DFT results

At the MACE-MPA-0 (machine-learned potential) level, BaCaGa4 [Pmmm] shows a lowest zone-centre optic mode frequency (negative when imaginary) of 65.08 cm-1.

According to MACE-MPA-0 (machine-learned potential), CsInHf$_2$O$_6$ [P4/mmm] (external pressure of 9 GPa) has a lowest zone-centre optic mode frequency (negative when imaginary) of -126.0 cm-1.

According to LDA, half-Heusler LiAlGe has a lowest zone-centre optic mode frequency (negative when imaginary) of 299.2 cm-1.

At the MACE-MPA-0+D3(BJ) (machine-learned potential) level, Mg3ZnSi4As8 [P1] shows a lowest zone-centre optic mode frequency (negative when imaginary) of 57.88 cm-1.

At the MACE-MPA-0 (machine-learned potential) level, MgPbZn$_2$Te$_4$ [P$\bar{4}$m2] shows a lowest zone-centre optic mode frequency (negative when imaginary) of 17.37 cm-1.

According to PBEsol, B2NP [P3m1] has a lowest zone-centre optic mode frequency (negative when imaginary) of 266.1 cm-1.

At the PBEsol level, WO$_3$ [Pm$\bar{3}$m] (biaxial ε$_∥$ = -2%, (110) plane) shows a lowest zone-centre optic mode frequency (negative when imaginary) of -284.4 cm-1.

According to CHGNet 0.3.0 (machine-learned potential), 4H-ZnS [P63mc] has a lowest zone-centre optic mode frequency (negative when imaginary) of 49.87 cm-1.

At the MACE-MPA-0+D3(BJ) (machine-learned potential) level, Al$_3$TaO$_7$ [Cmmm] shows a lowest zone-centre optic mode frequency (negative when imaginary) of -330.8 cm-1.

According to PBE, PtPd$_2$ [I4/mmm] (lattice fixed to that of PtNi$_2$) has a lowest zone-centre optic mode frequency (negative when imaginary) of 181.0 cm-1.

At the PW91 level, YSc2N3 [P-3m1] shows a lowest zone-centre optic mode frequency (negative when imaginary) of 146.4 cm-1.

According to PET-OMat-S (machine-learned potential), YScN$_2$ [P4/mmm] (uniaxial [100] strain of -3%) has a lowest zone-centre optic mode frequency (negative when imaginary) of -161.8 cm-1.